formula & space group & case & method & remark & result \\
\hline
Td-WTe$_2$ & - & chlorine on the tellurium site (ClTe) (site 3 of 4), 1/16 substitution & optB88-vdW & - & density of states within about 0.4 eV of the Fermi level 0.294 states/eV per atom \\
monoclinic GaAlO$_3$ & - & (100) surface, thickness t = 11.8 Å & PBEsol & - & electron affinity 3.93 eV \\
Bi2Sb2SeSTe4 & Cm & - & GLLB-SC & - & hole mass (harmonic mean over directions) 0.110 m_e \\
CdHgTe$_2$ & P$\bar{4}$m2, tetragonal & neutral missing mercury atom (VHg), 32-atom simulation cell, with respect to the elemental phases & PET-OMAD-S (machine-learned potential) & - & defect formation energy 1.55 eV \\
Ba$_2$Cu$_2$PSb & P$\bar{6}$m2, hexagonal & tin on the antimony site (SnSb), 1/4 substitution & PBEsol & - & lattice constant a 4.351 Å; lattice constant c 9.416 Å; mean distance from the doped site to its 3 nearest neighbours 2.516 Å; change in volume per atom 0.477 % \\
BN & - & O substituting for N in a sheet, 1 in 16 & PBEsol & - & net spin moment of the cell 1 μB; largest spin moment on one atom 0.033 μB \\
4H-ZnS & P6$_3$mc, hexagonal & gallium on the zinc site (GaZn) (site 1 of 2), 1/16 substitution & LDA & doubtful: the moment doesn't fit the electron count, so bands are partly filled on this k-mesh & net spin moment of the cell 0.613 μB; largest spin moment on one atom 0.175 μB \\
LaPd$_2$Al$_2$ & P4/nmm, tetragonal & (100) surface, thickness t = 6.6 Å & PET-OMAD-S (machine-learned potential) & - & surface energy 1.17 J/m2 \\